With r2SCAN+rVV10, we obtain for Sr5SnS6 [C2/m] a C11 of 97.9 GPa, a C12 of 29.1 GPa, a C13 of 39.3 GPa, a C22 of 97.9 GPa, a C23 of 39.4 GPa and a C33 of 87.7 GPa.
With r²SCAN, we obtain for AgRh2S4 [Fd-3m] a per-atom electron population of the occupied Ag(4d) states of 9.7, a band center ε_4d − EF of occupied Ag states of -3.92 eV, a per-atom electron population of the occupied Rh(4d) states of 7.8, a band center ε_4d − EF of occupied Rh states of -2.68 eV, a per-atom electron population of the occupied S(3p) states of 4.5 and a band center ε_3p − EF of occupied S states of -3.69 eV.
With r²SCAN, we obtain for ScHf6Zr [Amm2] a per-atom electron population of the occupied Sc(3d) states of 1.8, a band center ε_3d − EF of occupied Sc states of -1.38 eV, a per-atom electron population of the occupied Hf(5d) states of 3.0, a band center ε_5d − EF of occupied Hf states of -1.58 eV, a per-atom electron population of the occupied Zr(4d) states of 3.1 and a band center ε_4d − EF of occupied Zr states of -1.53 eV.
Calculations on Ca(NH2SO3)2·4H2O [C2/c] with HSE06 yield a calculated VBM–CBM gap of 6.77 eV.
With r²SCAN, we obtain for ScRhIrSn [I-4m2] an unscreened plasma frequency of 5.06 eV, a Fermi velocity vF (rms) of 8.35 ×10⁵ m/s, a λ × ρ0 of 16.1 ×10⁻¹⁶ Ω m², a minimum plasma energy ħω_p of 2.39 eV, a maximum plasma energy ħω_p of 8.10 eV and a ρλ product along the best axis of 6.39 ×10⁻¹⁶ Ω m².
Calculations on Mn3Sn(PO4)6 [P1] with r2SCAN+U shifted to the HSE06 gap yield a calculated absorption onset relative to the band gap of 0.02 eV, an absorption threshold for vertical transitions at α = 10 μm⁻¹ of 0.84 eV, an optical absorption coefficient for vertical transitions at a wavelength of 589 nm of 7.8 per μm and a theoretical maximum power conversion efficiency of a 0.5 μm thick solar cell from direct absorption of 24.7 %.
With r²SCAN, we obtain for Nb2NiSi2 [C2/m] a ρλ along the worst axis of 50.2 ×10⁻¹⁶ Ω m².
Calculations on CrIr3 [Pm-3m] with r²SCAN yield a reflectivity (450 nm) of 68 %, a reflectivity (550 nm) of 67 %, a reflectivity (633 nm) of 59 % and a reflectivity (650 nm) of 58 %.
Calculations on CuTiF6 [C2/c] with r2SCAN+U yield a volume per atom of 12.1 Å3/atom.
Calculations on CsVHP3O10 [C2/c] with r2SCAN+U yield a per-atom electron population of the occupied Cs(5p) states of 6.0, a centroid of the occupied Cs 5p PDOS (E_VBM = 0) of -7.18 eV, a per-atom electron population of the occupied V(3d) states of 3.0, a centroid of the occupied V 3d PDOS (E_VBM = 0) of -2.11 eV, a per-atom electron population of the occupied H(1s) states of 0.4 and a centroid of the occupied H 1s PDOS (E_VBM = 0) of -9.15 eV.
Calculations on RbCe2AgSe4 [Cmcm] with r2SCAN+rVV10 yield a calculated VBM–CBM gap of 0.70 eV.
Calculations on Na3Mn2SbS6 [C2/m] with r²SCAN yield an electron band mass of 1.30 m₀.
Calculations on ZnCr2(PO4)2 [C2/c] with r2SCAN+U yield an avg. Bader vol. (Zn) of 10.8 Å3, an avg. Bader vol. (Cr) of 11.5 Å3, an avg. Bader vol. (P) of 2.8 Å3 and an avg. Bader vol. (O) of 14.8 Å3.
With r²SCAN, we obtain for V2CrRh [P4/mmm] an elastic shear modulus of 89.5 GPa, a Young's modulus of elasticity of 226 GPa, a Poisson ratio (ν) of 0.26, a calculated density of 8.11 g cm⁻³, a B of 157 GPa and a universal anisotropy index A^U of 0.07.
With r2SCAN+rVV10, we obtain for Cs3La2PuS6 [C2/m] an E(VB) − E(VB−1) in the spin channel of the valence-band maximum of 0.00 eV and an energy spacing ΔE between the α- and β-spin valence-band tops of 1.51 eV.
Calculations on Nb2CuSn [P4/mmm] with r²SCAN yield a mean imaginary part of the interband dielectric function from 800 to 2500 nm of 35.
Calculations on C28H24N2S2 [P-1] with r2SCAN+rVV10 yield a shortest C–H bond length of 1.08 Å, a shortest C–N bond length of 1.29 Å, a dNN(C–C) of 1.38 Å and a shortest C–S bond length of 1.76 Å.
Calculations on CaYNi2As2 [P-3m1] with r²SCAN yield a per-atom electron population of the occupied Y(4d) states of 2.1, a per-atom electron population of the occupied Ni(3d) states of 9.0, a band center ε_3d − EF of occupied Ni states of -1.58 eV, a per-atom electron population of the occupied As(4s) states of 1.6, a band center ε_4s − EF of occupied As states of -11.42 eV and a per-atom electron population of the occupied As(4p) states of 4.2.
Calculations on SrIn [Cmcm] with r²SCAN yield a bare intraband plasma frequency ħω_p of 3.49 eV, a minimum unscreened plasma energy over polarizations of 1.37 eV, an energy of the lowest-lying plasmon of 10.04 eV, a plasmonic figure of merit −ε′/ε″ at 633 nm of 0.32, a solar energy absorption of an opaque layer of 42 % and a T_lum (film thickness 10 nm) of 32 %.
With r2SCAN+rVV10, we obtain for Hg(SeH)Br [Cm] a Vzz(Br) of 36.8 ×10²¹ V/m², an EFG asymmetry (Br) of 0.30, a magnitude of CQ(Br) of 275 MHz and a maximum bromine nuclear quadrupole resonance (NQR) frequency of 139 MHz.
Calculations on Sr6RhPt2 [P-31m] with r²SCAN yield an electronic DOS at the Fermi energy of 0.45 per eV per atom.
Calculations on SrPdIn6 [P4/mmm] with r²SCAN yield a spectral width of the indefinite-permittivity range of 0.00 eV and a mean imaginary part of the interband dielectric function from 800 to 2500 nm of 30.
With r²SCAN, we obtain for Mo2Co3Si [P63/mmc] a per-atom electron population of the occupied Mo(4d) states of 5.3, a band center ε_4d − EF of occupied Mo states of -2.72 eV, a per-atom electron population of the occupied Co(3d) states of 7.8, a band center ε_3d − EF of occupied Co states of -2.32 eV, a per-atom electron population of the occupied Si(3p) states of 3.0 and a band center ε_3p − EF of occupied Si states of -4.62 eV.
Calculations on SrNi5Sb2 [Immm] with r²SCAN yield a Sr 4d contribution to N(EF) in states per eV per Sr atom of 0.33, a Ni 3d contribution to N(EF) in states per eV per Ni atom of 1.02, a Sb 5s contribution to N(EF) in states per eV per Sb atom of 0.043 and a Sb 5p contribution to N(EF) in states per eV per Sb atom of 0.47.
With r²SCAN, we obtain for Sc2AlGe2 [P4/mbm] (remark: metallic, and in good metals electrons carry most of the heat) a B/G of 1.56, a compressional wave velocity of 6.20 km s⁻¹, a vt of 3.65 km s⁻¹, an average speed of sound of 4.04 km s⁻¹, a Debye temperature TD of 458 K and an amorphous limit of the lattice thermal conductivity of 1.1 W/m-K.
With r²SCAN, we obtain for LaY4Se5 [C2/m] a C44 of 31.3 GPa, a C55 of 47.5 GPa, a C66 of 75.2 GPa, a C15 of -13.1 GPa, a C25 of -26.4 GPa and a C35 of 38.8 GPa.
With r²SCAN, we obtain for HfTiB3 [Cmcm] a volume per atom of 10.2 Å3/atom.
With r2SCAN+rVV10 shifted to the HSE06 gap, we obtain for LiIn4Cl5 [I4/m] a n∞ of 2.36, an electronic contribution to the dielectric constant of 5.55, an index of refraction at 589 nm of 2.59, a long-wavelength birefringence of 0.045, a birefringence at 589 nm of 0.037 and an absorption threshold for vertical transitions at α = 1 μm⁻¹ of 2.46 eV.
With r²SCAN, we obtain for Mg4TaPd5 [P4/mmm] an electronic density of states N(EF) with SO coupling of 0.37 per eV per atom.
Calculations on LaAu5 [P6/mmm] with r²SCAN yield an electronic DOS at the Fermi energy of 0.42 per eV per atom.
With r²SCAN, we obtain for BaCuP [P63/mmc] an unscreened plasma frequency of 1.40 eV, a Fermi velocity vF (rms) of 4.11 ×10⁵ m/s, a λ × ρ0 of 108 ×10⁻¹⁶ Ω m², a minimum plasma energy ħω_p of 0.98 eV, a maximum plasma energy ħω_p of 1.57 eV and a ρλ product along the best axis of 89.7 ×10⁻¹⁶ Ω m².
Calculations on K4CrO4 [P-1] with r2SCAN+U yield an effective density of states in the valence band at 300 K of 6.1e+20 cm⁻³, an E(VB) − E(VB−1) in the spin channel of the valence-band maximum of 0.00 eV and an energy spacing ΔE between the α- and β-spin valence-band tops of 2.08 eV.